nitrogen vacancy near the interface of (1-100)-oriented GaN with Si3N4, a-Si3N4 side, 1.3 Å from interface 2, site with 3 Si nearest neighbors; r²SCAN (remark: one site in one model; one charge is only metastable; not converged with the cell's size; the same calculation in HSE06 missed its lab check); trap energy E_T − E_V for the +1/0 transition, with respect to the GaN valence band: 3.42 eV; trap energy E_T − E_V for the +1/-1 transition, with respect to the GaN valence band: 3.15 eV; trap energy E_T − E_V for the 0/-1 transition, with respect to the GaN valence band: 2.89 eV
•N≡Ga3 dangling bond with an added F, near the interface of SiO2 on polar-face GaN, distance from interface 2 1.1 Å, within GaN, (000-1) N-face in contact with SiO2; HSE06 (remark: one site in one model; one charge is only metastable; a lower structure may be missing; the carrier is trapped on other atoms nearby; this method missed its lab check); trap energy E_T − E_V for the +2/+1 transition, with respect to the GaN valence band: -0.52 eV